Q: What does PBEsol (partly with r2SCAN force constants) + T-matrix and Boltzmann transport give for Au incorporated on the Si sublattice in 4H-SiC (P6_3mc, No. 186) (4H, Si(h) site, neutral charge state, 3 unpaired electrons, defect concentration 1×10²⁰ cm⁻³) (remark: the same calculation in r2SCAN missed its lab check; leaves out scattering by the defect's spin or reorientation; from a small supercell, whose images affect the defect strongly)?
A: The mean phonon-defect scattering rate from the force-constant change alone (2 THz) is 0.14 ns⁻¹, the mean phonon-defect scattering rate from the force-constant change alone (3 THz) is 0.80 ns⁻¹, the mean phonon-defect scattering rate from the force-constant change alone (4 THz) is 3.2 ns⁻¹, the mean phonon-defect scattering rate from the force-constant change alone (6 THz) is 64 ns⁻¹, the mean phonon-defect scattering rate from the force-constant change alone (8 THz) is 120 ns⁻¹ and the mean phonon-defect scattering rate from the force-constant change alone (12 THz) is 85 ns⁻¹.